{"compound": "Cd2 Hg1 S2 Te1", "space_group": "Imm2, orthorhombic", "method": "Stillinger-Weber (force field)", "lowest optical-branch frequency at the BZ center (negative for an imaginary mode) [cm^-1]": 67.58}
{"compound": "Cu2 Hf3 Rh4 Zr3", "space_group": "I4/mmm, tetragonal", "method": "LDA (VWN)", "remark": "doubtful: it includes the strain energy of another functional's geometry", "excess enthalpy over a mechanical mixture of P4/mmm Hf₃Rh₂Cu and P4/mmm Zr₃Rh₂Cu [meV per atom]": 0.425}
{"compound": "Al4 Ce2 Ge1 Si1 Zn2", "space_group": "Amm2, orthorhombic", "method": "PET-OMat-S (machine-learned potential)", "formation enthalpy [eV/atom]": -0.4}
{"compound": "SrHe2TiF6", "space_group": "Fm-3m", "method": "PBEsol", "remark": "doubtful", "electron effective mass [m_e]": 4.65}
{"compound": "S4 Se1 Te1 Y4", "space_group": "C2/m, monoclinic", "method": "PET-OMat-S (machine-learned potential)", "V/N [A^3/atom]": 29}
{"compound": "Al2In2P2AsSb", "space_group": "P1", "method": "SOGGA", "formation enthalpy [eV/atom]": -0.2}
{"compound": "hexagonal antiperovskite Ba₃NBi", "method": "HISS", "theoretical band-gap energy [eV]": 1.7}
{"compound": "Ba1 Hf1 N2", "space_group": "I-42d, tetragonal", "method": "SevenNet-0+D3(BJ) (machine-learned potential)", "Voigt–Reuss–Hill shear modulus [GPa]": 22.45, "E_VRH [GPa]": 61.33, "elastic stiffness c11 [GPa]": 156.6, "elastic stiffness c12 [GPa]": 72.21, "elastic stiffness c13 [GPa]": 76.69, "elastic stiffness c33 [GPa]": 65.34}
{"compound": "ScMoCr4", "space_group": "F-43m", "method": "PBEsol", "remark": "without LO-TO splitting", "ω_max(Γ) [cm^-1]": 414}
{"compound": "D022 TaAl3", "space_group": "I4/mmm", "system": "+1.5% shear strain between [100] and [001]", "method": "LDA", "electronic DOS in a window of about ±0.2 eV centered on the Fermi energy [states/eV per atom]": 0.163, "average Fermi velocity [10⁵ m/s]": 3.267, "energy difference ΔE with respect to the unstrained lattice [meV per atom]": 1.211, "stress in shear [GPa]": 1.698}
{"compound": "Mg3ZnCd", "space_group": "Imm2", "system": "at 1 GPa", "method": "r2SCAN", "electronic DOS in a window of about ±0.2 eV centered on the Fermi energy [states/eV per atom]": 0.275}
{"compound": "Mg3 S7 Se1 Zn5", "space_group": "P3m1, trigonal", "method": "r2SCAN+SOC", "formation enthalpy [eV/atom]": -1.2}
{"compound": "diplatinum silicide (Pt₂Si)", "space_group": "I4/mmm, tetragonal", "system": "+1.8% shear strain between [110] and [001]", "method": "MACE-MPA-0 (machine-learned potential)", "remark": "without LO-TO splitting", "ω_max(Γ) [cm^-1]": 313}
{"compound": "TaSiC2", "space_group": "Pmn21", "method": "r2SCAN", "intrinsic resistivity at 300 K [μΩ cm]": 69}
{"compound": "CsPbO6I", "space_group": "P312", "method": "r2SCAN", "ε(0)": 8}
{"compound": "Ag1 Pt1 Zr4", "space_group": "P4/mmm, tetragonal", "method": "r2SCAN", "ρλ along the c-axis [10⁻¹⁶ Ω m²]": 35.93}
{"compound": "As2 H2 O6 Ti1", "space_group": "P-3, trigonal", "method": "rVV10", "remark": "without LO-TO splitting", "ω_max(Γ) [cm^-1]": 2164}
{"compound": "NbRh2Al3", "space_group": "P4/mmm", "method": "r2SCAN", "V/N [A^3/atom]": 14}
{"compound": "Ca2Pb3O8", "space_group": "C2/m", "system": "at 15 GPa", "method": "r2SCAN", "remark": "without LO-TO splitting", "ω_max(Γ) [cm^-1]": 629}
{"compound": "Br2 Cs4 N1 Na1", "space_group": "R-3m, rhombohedral", "method": "vdW-DF-C09", "electronic DOS in a window of about ±0.2 eV centered on the Fermi energy [states/eV per atom]": 0.721}
{"compound": "Ba1 Si2 Zn2", "space_group": "I4/mmm, tetragonal", "method": "TM", "formation enthalpy [eV/atom]": -0.4}
{"compound": "L12 FePt3", "space_group": "Pm-3m", "system": "-0.8% biaxial strain in the (001) plane", "method": "MEAM (force field)", "remark": "not the ground state", "lowest optical-branch frequency at the BZ center (negative for an imaginary mode) [cm^-1]": 121.2}
{"compound": "Al5 Ga1", "space_group": "P-3m1, trigonal", "method": "r2SCAN", "electronic DOS in a window of about ±0.2 eV centered on the Fermi energy [states/eV per atom]": 0.365, "ħω_p (directional average) [eV]": 11.35, "basal-plane Drude plasma energy ħω_p [eV]": 11.25, "c-axis unscreened plasma energy [eV]": 11.55, "orientation-averaged ρλ product [10⁻¹⁶ Ω m²]": 5.789, "basal-plane resistivity scaling figure of merit (ρ0λ) [10⁻¹⁶ Ω m²]": 5.856}
{"compound": "lithium niobate (LiNbO₃)", "space_group": "P4mm, tetragonal", "method": "PBEsol", "median optical transition energy [eV]": 6.031}